Calculated properties

Task: estimate the r2SCAN result for ZrLa2S5 (Pnma).
Answer: EFG V_zz (La) 6.96 ×10²¹ V/m², La-site field-gradient asymmetry parameter 0.31, magnitude of C_Q(La) 34.7 MHz, frequency of the uppermost La NQR line 7.36 MHz, EFG V_zz (Zr) 5.67 ×10²¹ V/m² and Zr-site field-gradient asymmetry parameter 0.75